Computed values

When a nanosheet of WMoS4 (Cm) (1 layer) is calculated with PBE+D3(BJ), the CBM depth below vacuum is 3.96 eV.
We ran Stillinger-Weber (force field) on Cd4STe2Se (Pmm2) and found that its polycrystalline transverse sound velocity is 2.113 km/s and its Debye temperature from elastic constants is 225.7 K.
When neutral Al on the Cu site (Al_Cu) in CuAl3 (C2/m) (48-atom cell, Cu-rich) is calculated with DFT-LDA (remark: doubtful: it includes the strain energy of another functional's geometry), the defect formation enthalpy ΔH_f is 0.22 eV.
When Sr2CaGa3Ge3H3 (R3) is calculated with SevenNet-0+D3(BJ) (machine-learned potential), the formation energy from the elements is -0.53 eV/atom.
When the (001) rock-salt InN surface (11.6 Å film) is calculated with DFT (PBEsol), the density of states N(E) averaged over approximately E_F ± 0.2 eV is 0.073 states/eV per atom.
When a sheet of GeBi2Te4 (R3m) (2 layers) is calculated with rVV10, the cleavage energy is 0.51 J m⁻².
We ran LDA (VWN) on a nanosheet of tetradymite (Bi2Te2S) (2 layers) and found that its average electron effective mass is 0.08 m_e.
We ran r2SCAN meta-GGA on Si5C7 (Cm) and found that its atomic volume is 10.5 Å3/atom.
When Sr2CaMgC4O12 (Pm) is calculated with r2SCAN meta-GGA, the formation energy from the elements is -2.38 eV/atom.
When PbSi2CGe2 (Cm) is calculated with DFT (PBEsol), the atomic volume is 19.8 Å3/atom.
We ran DFT (PBE) on the (11-20) Ge3C surface (P3m1) (3.6 Å film) and found that its theoretical minimum direct band gap is 0.457 eV.
We ran rVV10 on the (001) orthorhombic Ti3Sn surface (9.4 Å film) and found that its work function Φ is 4.49 eV.
When Zr3Si2 (P4/mbm) is calculated with DFT (PBE), the theoretical E_gap is 0.00 eV.
We ran DFT-LDA on a neutral Si vacancy (V_Si) (4-fold site) in Si2CGe (R3m) (28-atom cell) and found that its maximum host-atom displacement is 0.432 Å.
When neutral interstitial O (O_i) in B1 ZrC (32-atom cell) is calculated with DFT (PBEsol), the density of states N(E) averaged over approximately E_F ± 0.4 eV is 0.162 states/eV per atom.
We ran optB88-vdW on a nanosheet of Sn5S7Se3 (Cm) (1 layer) (remark: doubtful) and found that its average electron effective mass is 0.35 m_e.
We ran r2SCAN meta-GGA on CsRbFCl (P4mm) and found that its theoretical E_gap is 5.39 eV.
When In3Al2GaN6 (P31m) is calculated with PET-OMAD-S (machine-learned potential), the formation energy from the elements is -0.51 eV/atom.
When a nanosheet of SiSSe (P3m1) (1 layer) is calculated with HSE06 hybrid DFT (remark: doubtful), the CBM depth below vacuum is 4.99 eV.
We ran RPBE on the (001) gamma-LiAlO2 surface (11.0 Å film) and found that its E_vac − E_VBM is 6.21 eV.
When SnSi2S6 (C2) is calculated with MACE-MPA-0 (machine-learned potential), the Hill shear modulus is 14.35 GPa, the Young's modulus (Voigt–Reuss–Hill average) is 36.19 GPa, the highest phonon frequency at q = 0 for the cell used in the calculation is 451.2 cm^-1, the VRH Poisson's ratio is 0.262, the longitudinal wave speed c_L in a polycrystal is 4.012 km/s and the polycrystalline transverse sound velocity is 2.280 km/s.
We ran r2SCAN meta-GGA on the (010) wolframite-type ScTaO4 surface (5.7 Å film) and found that its mean nearest-neighbour (NN) spacing is 1.913 Å, its height difference between the highest and lowest nuclei in the film is 4.420 Å and its minimum atomic pair distance r_min is 1.856 Å.
When the (001) rutile GeO2 surface (8.7 Å film) is calculated with DFT (PBE), the E_vac − E_VBM is 7.03 eV.
We ran rev-vdW-DF2 on CrPI (R3m) and found that its formation energy from the elements is 0.02 eV/atom.